Calculated properties

bare Ru(0001), surface Ru atom (bonded to H and 9 Ru; level with the adsorbate-free surface's top heavy atom; one of 4 alike) beside reacted Mo(C6H6)2 (split into C12H10Mo (on Ru) and 2 × H (on Ru)), coverage 0.99 per nm²; r²SCAN on r²SCAN+rVV10 geometries (remark: other products may be lower); net Bader charge of the ruthenium atom in the ground state 0.01 e; Bader charge on Ru in the core-hole state, including the charge of the hole -0.27 e; range of initial-state Ru 3d5/2 core-level shifts among like atoms (max − min) 0.08 eV